Calculated properties

Within HSE06 (relaxed in HSE06), interstitial H in amorphous In-Si-Zn oxide (In:Si:Zn = 3:1:2) (145-atom sample no. 3, Fermi level at the conduction band minimum, against ½H2) (remark: a learned potential made the glass; not checked against measurements) is found to have a minimum formation energy among the sites for charge +1 of -0.86 eV, an energy of formation at the most favourable site (charge -1, only the hydride included at -1) of 0.17 eV and a lowest formation energy over all sites for a hydroxyl next to two trapped electrons at charge -1 of -0.35 eV.

Within HSE06, H interstitial in amorphous Ga-Zn-O (Ga:Zn = 5:1) (N = 174 atoms, sample 3, E<sub>F</sub> − E<sub>CBM</sub> = 0, with respect to ½H<sub>2</sub>) (remark: a learned potential made the glass; not checked against measurements) is found to have a lowest formation energy over all sites for a hydroxyl next to two trapped electrons at charge -1 of 0.17 eV.

Within HISS, H interstitial in amorphous In-Ti-O (In:Ti = 5:1) (N = 155 atoms, sample 1, E<sub>F</sub> − E<sub>CBM</sub> = 0, with respect to ½H<sub>2</sub>) (remark: a learned potential made the glass; not checked against measurements; includes a lasting rearrangement of the glass) is found to have a lowest formation energy over all sites for a hydroxyl next to two trapped electrons at charge -1 of -0.60 eV.

H interstitial in amorphous In-Hf-O (In:Hf = 5:1) (N = 155 atoms, sample 4, E<sub>F</sub> − E<sub>CBM</sub> = 0, with respect to ½H<sub>2</sub>) was studied in r²SCAN (remark: a learned potential made the glass; not checked against measurements), where its minimum formation energy among the sites for charge +1 equals -1.22 eV and its energy of formation at the most favourable site (charge -1, only the hydride included at -1) equals 0.92 eV.